Within PBE, TaPt$_{6}$GeSi (#174) (remark: doubtful: it includes the strain energy of another functional's geometry) is found to have an E$_{mix}$ (ref. Pt$_{6}$Ge$_{2}$Si and Pt$_{6}$Ta$_{2}$Si, both P$\bar{6}$) of 38.70 meV per atom.